According to HSE06, of the electrons alone, at long wavelengths, cubic Cs$_2$Zn$_2$(SO$_4$)$_3$ (P2$_1$3) has a refractive index of 1.626 and a birefringence of 0.000.

According to r²SCAN+rVV10, a (10$\bar{1}$4)-oriented hexagonal In$_3$W$_2$Se$_7$ surface (P$\bar{6}$) (remark: may be polar) has a surface energy of 0.7 J/m².